First-principles data

rhombohedral AlB5N6 in R32, #155, biaxial ε∥ = +1%, (0001) plane / DFT (LDA) / me* 0.99 mₑ
tetragonal MgSn5O6 (magnesium tin oxide) in P4mm, #99, biaxial ε∥ = +0.75%, (001) plane / r2SCAN+rVV10 / me* 0.37 mₑ
rhombohedral ordered GaP0.8As0.2 in R3m, #160 / DFT-PBEsol (remark: doubtful) / me* 0.31 mₑ
monoclinic ordered AlAs0.25Sb0.75 in Cm, #8, biaxial ε∥ = -0.75%, (010) plane / DFT-PBE / me* 0.11 mₑ
orthorhombic Ge3N2O3 in Cmc21, #36 / SCAN / me* 0.21 mₑ
Sr2SeSO2 in Cc, +1% biaxial strain in the (001) plane / PBE+D4 / me* 0.74 mₑ
rhombohedral ordered NaTa0.5Nb0.5O3 in R-3, #148, under uniaxial strain of -3% in the [0001] direction, other dimensions fixed / DFT (LDA) (remark: doubtful) / me* 0.49 mₑ
rhombohedral AsF6Rb in R-3, #148 / DFT-PBEsol / me* 0.88 mₑ
tetragonal ordered Ba0.5Sr0.5ZrO3 in P4/mmm, #123, biaxial ε∥ = +0.75%, (001) plane / DFT-PBE / me* 0.50 mₑ
HfTi3O8 in Cmmm, +3% biaxial strain in the (100) plane / DFT-PBEsol / me* 1.06 mₑ
rhombohedral BePdF6 (beryllium palladium fluoride) in R-3, #148, biaxial ε∥ = -3.6%, (0001) plane / revPBE (remark: doubtful) / me* 3.21 mₑ
tetragonal Pb3STe2 in I4/mmm, #139 / DFT (LDA) (remark: doubtful: the gap is so narrow that the bands may be inverted) / me* 0.14 mₑ
orthorhombic CsCu2Cl3 (cesium copper chloride) in Cmcm, #63, biaxial ε∥ = +1.6%, (001) plane / DFT-PBEsol / me* 0.40 mₑ
hexagonal C2SiTi in P63mc, #186, biaxial ε∥ = -1%, (0001) plane / DFT-PBE / me* 0.36 mₑ
Lu2ZrN2S2 in P-6m2, on the lattice of Y2ZrN2S2 / DFT-PBE / me* 0.57 mₑ
tetragonal ordered In0.25Ga0.5Al0.25As in P-4m2, #115 / DFT-PBEsol / me* 0.03 mₑ